First-principles data

monoclinic sodium hydroxide by SevenNet-0 (machine-learned potential) (remark: doubtful) → enthalpy of formation -1.36 eV per atom [observed: NaOH (rhombic, Cmcm): formation enthalpy = -425 kJ/mol (298 K)]
lithium borocarbide (space group P63/mmc) by DFT (PBE) → enthalpy of formation -0.43 eV per atom
CuGaO2 (space group R3m), sheet, 1 layer by DFT-LDA (remark: doubtful: it includes the strain energy of another functional's geometry) → enthalpy of formation -1.27 eV per atom
magnesium silicon arsenide (space group P3m1) by PET-OMat-S (machine-learned potential) → enthalpy of formation -0.14 eV per atom
ZrVSi (space group P4/nmm) by DFT-LDA (remark: doubtful: it includes the strain energy of another functional's geometry) → enthalpy of formation -0.78 eV per atom
AlGeSr (space group P-6m2) by DFT (PBE) → enthalpy of formation -0.47 eV per atom
Ba2SrHfTi2O9 (space group Cmmm) by DFT (PBE) → enthalpy of formation -3.14 eV per atom
LaNaO6Zr2 (space group Cmmm) by MACE-MPA-0 (machine-learned potential) → enthalpy of formation -3.24 eV per atom
cadmium thiogallate (space group Ama2) by DFT-LDA (remark: doubtful: it includes the strain energy of another functional's geometry) → enthalpy of formation -0.71 eV per atom
AlAs2Ga2P (space group P1) by PET-MAD-S 1.6 (machine-learned potential) → enthalpy of formation -0.52 eV per atom
ordered W0.5Mo0.5Se2 (space group Pmma), atomically thin sheet, 1-layer by PET-OMat-S+D3(BJ) (machine-learned potential) → enthalpy of formation -0.51 eV per atom
MoSeTe (space group P63mc) by DFT-LDA (remark: doubtful: it includes the strain energy of another functional's geometry) → enthalpy of formation -0.45 eV per atom
MoReS4 (space group Pm), atomically thin sheet, 1-layer by r2SCAN+rVV10 (remark: doubtful: it includes the strain energy of another functional's geometry) → enthalpy of formation -0.66 eV per atom
copper(II) selenide (space group P63/mmc) by DFT (PBE) → enthalpy of formation -0.06 eV per atom [observed: CuSe (α, P63/mmc): formation enthalpy = -39.5 kJ/mol (298.15 K, direct synthesis calorimetry)]
Si5GeN8 (space group R-3m) by PET-MAD-S 1.6 (machine-learned potential) → enthalpy of formation -0.94 eV per atom
ordered Zr0.25Ti0.75O2 (space group Cmmm) by MACE-MPA-0 (machine-learned potential) → enthalpy of formation -3.23 eV per atom
Ge2NiPd (space group Pmn21) by DFT (PBEsol) (remark: doubtful: it includes the strain energy of another functional's geometry) → enthalpy of formation -0.39 eV per atom
wurtzite magnesium selenide (space group P63mc) by PW91 → enthalpy of formation -1.34 eV per atom [observed: MgSe (NaCl type (B1), Fm-3m): formation enthalpy = -272 kJ/mol (298 K)]
ordered Hf0.8Zr0.2Se2 (space group P-3m1) by PET-OMat-S+D3(BJ) (machine-learned potential) → enthalpy of formation -1.34 eV per atom
anti-ThCr2Si2-type BiLa2O2 by RPBE+D3 (remark: doubtful: it includes the strain energy of another functional's geometry) → enthalpy of formation -2.67 eV per atom
Ir3Pt (space group Pmmn) by PET-OMAD-S (machine-learned potential) → enthalpy of formation 0.04 eV per atom
BiLi2NbO6 (space group R-3) by DFT (PBE) (remark: doubtful: it includes the strain energy of another functional's geometry) → enthalpy of formation -1.82 eV per atom
ordered AlAs0.25P0.75 (space group Pm-3m) by DFT (PBEsol) → enthalpy of formation -0.32 eV per atom
GeN8Si3Sn2 (space group Pm) by PET-OMat-S (machine-learned potential) → enthalpy of formation -0.42 eV per atom
Ni2PtPd3Si3 (space group Amm2) by PET-OMat-S (machine-learned potential) → enthalpy of formation -0.57 eV per atom
TlAlSSe (space group R3m) by DFT (PBE) (remark: doubtful: it includes the strain energy of another functional's geometry) → enthalpy of formation -0.71 eV per atom
Br2CoCrS2 (space group Pmm2), atomically thin sheet, 1-layer by DFT (r2SCAN) (remark: doubtful: it includes the strain energy of another functional's geometry) → enthalpy of formation -0.81 eV per atom
ordered Sn0.5Ge0.2Si0.3 (space group R3m) by DFT (PBEsol) → enthalpy of formation 0.16 eV per atom
SiGe (space group Pmma) by PET-OMAD-S (machine-learned potential) → enthalpy of formation 0.01 eV per atom
CoHfNiSi2 (space group I-4m2) by DFT-LDA (remark: doubtful: it includes the strain energy of another functional's geometry) → enthalpy of formation -0.83 eV per atom
In3GaSb4 (space group P-43m) by DFT (PBE) → enthalpy of formation -0.12 eV per atom
Hg2S2SeZn (space group P1) by DFT (PBE) → enthalpy of formation -0.47 eV per atom